{"formula": "reaction RhI(a) → Rh(a) + I(a) on RhAl(110) with a mixed Al/Rh termination", "xc": "rev-vdW-DF2", "remark": "this method puts whole depositions too far uphill", "reaction energy for separately adsorbed reactants and products [eV]": 0.12}
{"formula": "W(110) (clean surface)", "case": "reaction [S]* + Hf(NO3)4 → NO3* + [S]Hf(NO3)3* at a full inhibitor layer of butanethiol (bound by BuSH → C4H9* + S* + ½ H2; 2.7 per nm²), less one molecule per cell,, slab cell with a surface area of 1.48 nm²", "xc": "optB88-vdW//r2SCAN+rVV10", "remark": "not checked against measurements; other bonds change too", "ΔEr for forming the adsorbed products from the non-interacting reactants [eV]": -11.40, "net reaction energy with reactants and products at infinite separation [eV]": -3.83}
{"formula": "C2H6(ads) → C2H5(ads) + H(ads) on Si-terminated IrSi(011) (axes b < a < c)", "xc": "optB88-vdW//rev-vdW-DF2", "remark": "not checked against measurements", "reaction energy for separately adsorbed reactants and products [eV]": -0.34}
{"formula": "bare Mo(110)", "case": "reaction [C2H5O]* + Hf(NMe2)4 → NMe2* + [C2H5O]Hf(NMe2)3 (Hf(NMe2)4 = tetrakis(dimethylamido)hafnium) at a full inhibitor layer of ethanol (bound by EtOH → C2H5O* + ½ H2; 5.9 per nm²), 1.54 nm² cell", "xc": "r2SCAN+rVV10", "remark": "not checked against measurements; the separated products may be too high", "net reaction energy with reactants and products at infinite separation [eV]": 0.55}
{"formula": "methylated amorphous SiO2 (a model of SiOCH), with 2.8 Si-CH3 and 1.4 OH per nm²", "case": "reaction O-H* + Ru(cymene)(chd) → O-Ru(chd)(cymene·H)* (Ru(cymene)(chd) = (1,3-cyclohexadiene)(p-cymene)ruthenium), 1.45 nm² cell", "xc": "optB88-vdW//r2SCAN+rVV10", "remark": "not checked against measurements; one patch of a glass that a learned potential made; the slab may have a lower form", "ΔEr for forming the adsorbed products from the non-interacting reactants [eV]": -0.56}
{"formula": "the reaction CHCHCHCC* → CHCHCC* + CH* on Cu(111)", "xc": "r2SCAN+rVV10//rev-vdW-DF2", "remark": "not checked against measurements", "reaction energy for separately adsorbed reactants and products [eV]": 1.16}
{"formula": "H loss from cyclo[CH(CH2CH3)CH2CH2CH2CH2]* to the surface, giving cyclo[C(CH2CH3)CH2CH2CH2CH2]* + H*, on Al/Co-terminated CoAl(110)", "xc": "optB88-vdW//rev-vdW-DF2", "remark": "not checked against measurements", "reaction energy for separately adsorbed reactants and products [eV]": 0.48}
{"formula": "bare NiSi(010), in the setting Pnma, whose b is the shortest axis", "case": "reaction H2 → H* + H*, 1.13 nm² cell", "xc": "rev-vdW-DF2//r2SCAN+rVV10", "remark": "not checked against measurements; the slab has a lower form", "ΔEr for forming the adsorbed products from the non-interacting reactants [eV]": 0.03}
{"formula": "a-HfO2", "case": "reaction Hf-O + H2O → Hf-OH + H-O of one molecule with one Hf-O bond, lowest of all such bonds tested", "xc": "r2SCAN on r2SCAN+rVV10 geometries", "remark": "the same calculation in r2SCAN+rVV10 missed its lab check on reaction energies; a learned potential made the glass; the search is unsure in glasses with a metal; the attacked bond doesn't fully break", "E(product) − E(empty glass) − E(free molecule) [eV]": -1.12}
{"formula": "the reaction cyclo[C(CH2CH3)CH2CHCHCHCH]* → PhEt* + H* on Ru(0001)", "case": "PhEt: ethylbenzene", "xc": "optB88-vdW//rev-vdW-DF2", "remark": "not checked against measurements", "reaction energy for separately adsorbed reactants and products [eV]": -0.59}
{"formula": "reaction CH3CH* → CH2CH* + H* on Si-terminated ZrSi2(021) (axes c < a < b)", "xc": "rev-vdW-DF2", "remark": "not checked against measurements", "reaction energy for separately adsorbed reactants and products [eV]": -0.39}
{"formula": "dissociation of adsorbed Rh(CH3C(O)CHC(CH2)O)(CO)2 into adsorbed Rh(CO)2 and adsorbed CH3C(O)CHC(CH2)O on Rh(111)", "xc": "RPBE//rev-vdW-DF2", "remark": "this method puts whole depositions too far uphill", "reaction energy for separately adsorbed reactants and products [eV]": 0.46}
{"formula": "the reaction C2H4* → CH2CH* + H* on Al/Sc-terminated Al3Sc(111)", "xc": "RPBE//rev-vdW-DF2", "remark": "not checked against measurements", "reaction energy for separately adsorbed reactants and products [eV]": 0.33}
{"formula": "hydroxylated α-Al2O3(0001), with 15.3 bridging OH per nm²", "case": "reaction O-H* + O-WF5* → (O)2WF4* + HF (later ligand exchange; following O-H* + WF6 → O-WF5* + HF; the grafted W is bonded to one O of the surface), 1.37 nm² cell", "xc": "ωB97M-V//r2SCAN+rVV10", "remark": "not checked against measurements", "reaction energy to the separated products [eV]": 0.36, "pre-desorption reaction energy (to adsorbed products) [eV]": -0.32, "E_des of the gaseous product [eV]": 0.68}
{"formula": "Cl-terminated Si(100)-(2×1), one Cl per surface dimer atom", "case": "reaction PH3 → PH2* + H* (opening one of the surface's Si-Si bonds), slab cell with a surface area of 1.18 nm²", "xc": "HSE06-D3(BJ)//r2SCAN+rVV10", "remark": "not checked against measurements", "ΔEr for forming the adsorbed products from the non-interacting reactants [eV]": 0.30}
{"formula": "the reaction Al(CH3CH(CH2)CH3)3I* → Al(CH3CH(CH2)CH3)2I* + CH3CH(CH2)CH3* on Al-terminated γ-TiAl(110)", "xc": "rev-vdW-DF2", "remark": "this method puts whole depositions too far uphill", "reaction energy for separately adsorbed reactants and products [eV]": -0.29}
{"formula": "β-Si3N4(0001) surface with 6.0 OH groups and 6.0 NH groups per nm²", "case": "etch step (*N)SiF3 + HF(g) + NH3(g) → *NH + NH3(g) + SiF4(g) (HF breaking the last Si-N back bond, with NH3 as the proton's relay; once the site has reacted with 2 HF), 1.50 nm² slab model", "xc": "r2SCAN+rVV10", "remark": "not checked against measurements; the surface is metastable, as it has a lower form", "reaction energy ΔEr (free reactants → free products) [eV]": -0.60, "overall reaction energy at the best site identified (reactants and products both separated) [eV]": -0.72, "ΔE (separated reactants → adsorbed products) [eV]": -1.62, "ΔE for desorbing both volatile reaction products [eV]": 1.01}
{"formula": "SiCl2OH(ads) → SiCl2(ads) + OH(ads) on hexagonal MoSi2(10-11) (Si termination)", "xc": "r2SCAN+rVV10//rev-vdW-DF2", "remark": "not checked against measurements", "reaction energy for separately adsorbed reactants and products [eV]": -0.16}
{"formula": "surface reaction Ta(NH)I2* → TaI2* + NH* on the N termination of ε-phase TaN(10-11)", "xc": "RPBE//rev-vdW-DF2", "remark": "this method puts whole depositions too far uphill", "reaction energy for separately adsorbed reactants and products [eV]": 0.61}
{"formula": "amorphous InGaZnO4 surface bearing 6.9 OH groups per nm²", "case": "reaction O-H* + O-SiHCl2* → (O)2SiHCl* + HCl (later ligand exchange; following O-H* + SiHCl3 → O-SiHCl2* + HCl; the grafted Si is bonded to one O of the surface), lateral cell area of 1.16 nm²", "xc": "HSE06-D3(BJ)//r2SCAN+rVV10", "remark": "not checked against measurements; may be largely strain; one patch of a glass that a learned potential made", "reaction energy to the separated products [eV]": 0.25, "pre-desorption reaction energy (to adsorbed products) [eV]": -0.23, "E_des of the gaseous product [eV]": 0.48}
{"formula": "reaction Al(Me-amd)(CH3)2* → Al(CH3)2* + Me-amd* on Al-terminated θ-CuAl2(001)", "case": "Me-amd: N,N'-dimethylacetamidinate", "xc": "rev-vdW-DF2", "remark": "this method puts whole depositions too far uphill", "reaction energy for separately adsorbed reactants and products [eV]": 0.34}
{"formula": "otherwise clean Si0.5Ge0.5(001)-2×1 with its in-plane lattice constant fixed to that of Si (strain −2.0%)", "case": "reaction Cl* + H* → HCl(g) (recombinative desorption) at neighbouring atoms of two dimers in one row (Si-Cl and Si-H), lateral cell area of 2.36 nm²", "xc": "rev-vdW-DF2//r2SCAN+rVV10", "remark": "not checked against measurements; one random arrangement of the alloy", "reaction energy to the separated products [eV]": 2.38, "pre-desorption reaction energy (to adsorbed products) [eV]": 2.01, "E_des of the gaseous product [eV]": 0.38}
{"formula": "*CH3NH2 → *CH3NH + *H on the N/Ti-terminated TiN(100) facet", "xc": "r2SCAN+rVV10//rev-vdW-DF2", "remark": "not checked against measurements", "reaction energy for separately adsorbed reactants and products [eV]": 0.56}
{"formula": "the reaction Mo(CH3C(CH2)(CH3)N)((CH3)3CN)* → Mo((CH3)3CN)* + CH3C(CH2)(CH3)N* on Si-terminated Mo3Si(110)", "xc": "r2SCAN+rVV10//rev-vdW-DF2", "remark": "this method puts whole depositions too far uphill", "reaction energy for separately adsorbed reactants and products [eV]": 0.00}
{"formula": "reaction CH3C(CH2)CH3* → CH3C(CH2)CH2* + H* on Al-terminated RuAl(100) precovered with 1.9 tmm per nm²", "case": "1.07 nm² cell, tmm: trimethylenemethane", "xc": "r2SCAN+rVV10//rev-vdW-DF2", "remark": "not checked against measurements", "reaction energy for separately adsorbed reactants and products [eV]": -0.34}
{"formula": "the reaction IrO(chd)* → IrO* + chd* on Ir(211)", "case": "chd: 1,3-cyclohexadiene", "xc": "rev-vdW-DF2", "remark": "this method puts whole depositions too far uphill", "reaction energy for separately adsorbed reactants and products [eV]": -1.19}
{"formula": "splitting of cyclo[CH(SiCl3)CHCHCHCH]* into cyclopentadienyl* and SiCl3* on C54-type TiSi2(111) with Si termination", "xc": "optB88-vdW//rev-vdW-DF2", "remark": "not checked against measurements; the surface itself rearranges", "reaction energy for separately adsorbed reactants and products [eV]": -0.62}
{"formula": "bond scission of adsorbed SiH2CH3 that gives SiHCH3* and H* on nickel (111)", "xc": "rev-vdW-DF2", "remark": "not checked against measurements", "reaction energy for separately adsorbed reactants and products [eV]": -0.32}
{"formula": "reaction Pt(MeCp)(CH3)2* → Pt(MeCp)(CH3)* + CH3* on Si-terminated PtSi(011) (axes b < a < c)", "xc": "RPBE//rev-vdW-DF2", "remark": "this method puts whole depositions too far uphill", "reaction energy for separately adsorbed reactants and products [eV]": -1.45}